First-principles data

crystal  space group  system  functional  remark  result
Bi3 La1  -  slab cut parallel to the (100) plane, about 9 Å thick ({110} on the underlying tetragonal axes), with Pb for the outermost Bi  PBEsol  -  mean nearest-neighbor separation 3.238 Å; thickness between the outermost atoms 7.534 Å; substituent–host NN distance in the slab 3.449 Å
Al4 Mo1  Cm  bismuth-for-aluminum substitution (site 4 of 7), 1 in 24  HSE06  -  near-Fermi-level density of states (DOS, window half-width ≈ 0.4 eV) 0.109 states/eV per atom
In3 Ni1 Sn2 Y3  P-62m  -  PBEsol  without LO-TO splitting  highest optical phonon frequency at Γ 184 1/cm
Sr2Pt2Al3  C2/m  -  rev-vdW-DF2  doubtful: it includes the strain energy of another functional's geometry  heat of formation -0.8 eV per atom